Simulation summary

Crystal, Space group, Theory, Remark, Energy of mixing from LaCoGe and LaIrGe in the P4/nmm structure [meV/atom]
La4Co3IrGe4, I-42m, BEEF-vdW, doubtful: it includes the strain energy of another functional's geometry, -1.766